Calculated properties

CrS6F2 in #12 by r²SCAN+rVV10 → a-axis hole mass mh,a 0.73 m_e, b-axis hole mass mh,b 5.7 m_e
Mg3Ta2O8 in #15 by r²SCAN → mh* (14° from a) 3.1 m_e, b-axis hole mass mh,b 4.6 m_e, hole eff. mass (14° from ab-plane normal) 9.9 m_e